{"formula": "Sn3SeTe2", "sg": "I4/mmm", "case": "at 3 GPa", "xc": "r2SCAN meta-GGA", "volume [Å³/atom]": 29.0}
{"formula": "Zr3AlN", "sg": "Cmcm", "case": "+1.6% biaxial strain in the (010) plane", "xc": "HSE06 hybrid DFT", "volume [Å³/atom]": 17.7}
{"formula": "FeRh2In", "sg": "Fm-3m", "xc": "DFT (PBEsol)", "volume [Å³/atom]": 14.6}
{"formula": "PdPt3In4", "sg": "Im-3m", "xc": "HISS+SOC", "density of states within about 0.2 eV of the Fermi level [states/eV per atom]": 0.278}
{"formula": "MgHgSe2", "sg": "Cc", "xc": "PET-OMAD-S (machine-learned potential)", "energy relative to the Cm order [meV/atom]": 0.213}
{"formula": "ZrWCr4", "sg": "Pmma", "xc": "DFT (PBEsol)", "volume [Å³/atom]": 13.6}
{"formula": "Sr2PtGe", "sg": "R3m", "xc": "TM", "remark": "doubtful: the cell isn't fully relaxed", "formation energy [eV/atom]": -0.65}
{"formula": "Al2B3P4As", "sg": "R3m", "case": "-1% biaxial strain in the (0001) plane", "xc": "HSE06 hybrid DFT", "computed smallest direct gap [eV]": 2.352}
{"formula": "Zn5Ir6Al", "sg": "Immm", "case": "-2% uniaxial strain along [100]", "xc": "DFT (PBEsol)", "volume [Å³/atom]": 13.3}
{"formula": "delta-niobium(III) nitride", "case": "at 1.5 GPa", "xc": "r2SCAN meta-GGA", "remark": "doubtful", "density of states within about 0.2 eV of the Fermi level [states/eV per atom]": 0.431}
{"formula": "tricalcium diarsenide", "sg": "P63/mmc", "xc": "GLLB-SC", "hole mass (harmonic mean over directions) [m_e]": 1.735}
{"formula": "CsGdSeS", "sg": "P2/m", "xc": "HSE06 hybrid DFT", "shear modulus (Hill average) [GPa]": 23.42, "Young's modulus (Hill average) [GPa]": 58.42, "largest spin moment on one atom [μB]": 7.027, "Poisson's ratio (Hill average)": 0.247, "longitudinal speed of sound in a polycrystal [km/s]": 3.643, "transverse speed of sound in a polycrystal [km/s]": 2.111}
{"formula": "Mg2HfPb", "sg": "P4/mmm", "xc": "DFT (PBEsol)", "volume [Å³/atom]": 21.4}
{"formula": "Cd5Zn2Se3Te4", "sg": "R3m", "case": "+3.38% shear strain between [1-100] and [11-20]", "xc": "r2SCAN meta-GGA", "mean distance to the nearest neighbour [Å]": 2.656, "shortest distance from Te to its first shell of neighbours [Å]": 2.642, "longest distance from Te to its first shell of neighbours [Å]": 2.837}
{"formula": "Li2CdSiSe4", "sg": "I-42m", "xc": "M05", "computed smallest direct gap [eV]": 3.956}
{"formula": "Ta5VPt2", "sg": "P-4m2", "xc": "MS-B86bl", "density of states within about 0.2 eV of the Fermi level [states/eV per atom]": 1.002, "spin polarisation near the Fermi level [%]": 25.15, "largest spin moment on one atom [μB]": 1.100}